[MS0] Ru2AuAl3 (space group P4/mmm), (110) surface, 8.7 Å film: density of states within about 0.2 eV of the Fermi level = 0.345 states/eV per atom
[r2SCAN+SOC] TiCu4ZnAl2 (space group P4/mmm, #123): density of states within about 0.4 eV of the Fermi level = 0.378 states/eV per atom
[r2SCAN] ScPt9Sn2 (space group P4/mmm, #123), neutral point defect Sc_{Sn}, 24-atom supercell, referenced to the pure elements: formation energy = -2.87 eV
[r2SCAN] CaPd2O4 (space group I4_1/a, #88): lattice constant a = 5.762 Å, lattice constant c = 10.23 Å